a calculation of effective masses (r2SCAN on HSE06's structure, without spin-orbit coupling) predicts that Mg4ScPS4 (Cm) has a highest hole effective mass in any crystal direction of 12.51 m₀, an energy separation between the highest and second-highest valence bands at the VBM k-point of 0.27 eV, a smallest splitting between the lowest and next conduction bands near the conduction band minimum of 0.40 eV, a minimum energy spacing between the highest and second-highest valence bands near the band edge of 0.23 eV, an absolute CBM offset between spin channels of 0.00 eV and a splitting between the spin-up and spin-down valence band maxima of 0.00 eV.

DFT-r2SCAN predicts that CaMnZnP₂ (P2₁/m) has a highest hole effective mass in any crystal direction of 1.78 m₀, an energy separation between the highest and second-highest valence bands at the VBM k-point of 0.13 eV, a smallest splitting between the lowest and next conduction bands near the conduction band minimum of 0.00 eV and a minimum energy spacing between the highest and second-highest valence bands near the band edge of 0.05 eV.

r2SCAN+rVV10 predicts that Ga₇Sb₅Se₂I₂ (Imm2) (remark: or more) has a highest hole effective mass in any crystal direction of 50 m₀.

r2SCAN+D4 gives CuI (R-3m) (remark: or more) a highest hole effective mass in any crystal direction of 50 m₀. As measured, CuI (F-43m) has a hole mass of 1.4 m_e (from emission band temperature shift, exciton-electron collision emission).

DFT-r2SCAN predicts that SrIn₂P₂ (R3̄m) has a highest hole effective mass in any crystal direction of 0.61 m₀, an energy separation between the highest and second-highest valence bands at the VBM k-point of 1.15 eV, a smallest splitting between the lowest and next conduction bands near the conduction band minimum of 0.95 eV and a minimum energy spacing between the highest and second-highest valence bands near the band edge of 1.06 eV.

r2SCAN+rVV10 predicts that Y2GeI2 (P-3m1) has a highest hole effective mass in any crystal direction of 10.09 m₀, an energy separation between the highest and second-highest valence bands at the VBM k-point of 0.00 eV, a smallest splitting between the lowest and next conduction bands near the conduction band minimum of 2.43 eV, a minimum energy spacing between the highest and second-highest valence bands near the band edge of 0.00 eV and an average in-plane hole effective mass of 0.66 m₀.

r2SCAN+rVV10 gives MgTe (P6₃/mmc) a highest hole effective mass in any crystal direction of 0.65 m₀, an energy separation between the highest and second-highest valence bands at the VBM k-point of 1.06 eV, a smallest splitting between the lowest and next conduction bands near the conduction band minimum of 1.21 eV and a minimum energy spacing between the highest and second-highest valence bands near the band edge of 0.95 eV.

DFT-r2SCAN predicts that SrCu₂GeSe₄ (Ama2) has a highest hole effective mass in any crystal direction of 3.904 m₀ and an energy separation between the highest and second-highest valence bands at the VBM k-point of 0.42 eV.